GW (G0W0@LDA) run on tetragonal BaTiO3 (P4mm) finished: calculated band gap = 3.4 eV; vs experimental value: band gap = 3.1 eV (bulk)
HSE run on Sb3AlPAs3 (Pm, no. 6) finished: calculated band gap = 0.0 eV
GGA-PBE run on Sc2Ge2S5, sheet finished: calculated band gap = 1.1 eV
LDA run on BC2N (Pmm2, no. 25) finished: calculated band gap = 1.6 eV; vs experimental value: BC2N (phase not stated): band gap = 2.0 eV
B3LYP run on In3GaSe3S (P3m1, no. 156), under biaxial strain of -1.5% in the (0001) plane finished: calculated band gap = 1.9 eV
GGA-PBE run on cubic CsPbBr3 (Pm-3m), +3.6% shear strain between [110] and [001] finished: calculated band gap = 1.7 eV
GGA-PBEsol run on spinel CdIn2O4, under biaxial strain of -0.75% in the (001) plane finished: calculated band gap = 1.0 eV
AM05 run on YH3 (Fm-3m), +1.2% biaxial strain in the (001) plane finished: calculated band gap = 0.0 eV; vs experimental value: unstrained YH3 (hexagonal, P-3c1): band gap = 2.6 eV
HSE06@PBE run on WMo3Se8 (P-6m2), +0.5% uniaxial strain along [1-100] finished: calculated band gap = 1.2 eV
GW (G0W0@LDA) run on antifluorite Na2O finished: calculated band gap = 3.9 eV
r²SCAN run on chalcopyrite LiGaTe2 finished: calculated band gap = 2.0 eV; vs experimental value: band gap = 2.31 eV (chalcopyrite)
TPSS run on Ag2BaMgP2O8 (P-3m1, no. 164) finished: calculated band gap = 2.3 eV
GW (G0W0@PBEsol) run on 4H-SiC (P63mc), +2.25% biaxial strain in the (0001) plane finished: calculated band gap = 3.0 eV; vs experimental value: unstrained SiC (4H, P63mc): band gap = 3.26 eV (indirect)
HSE06@PBE run on GaAl6NAs6 (Cm) finished: calculated band gap = 1.4 eV
WC run on MnS (P63/mmc, no. 194), under +1.12% shear between [1-100] and [0001] finished: calculated band gap = 0.0 eV
HSE06@PBE run on Bi3SbTe6, sheet, +2% uniaxial strain along a shortest lattice vector finished: calculated band gap = 1.1 eV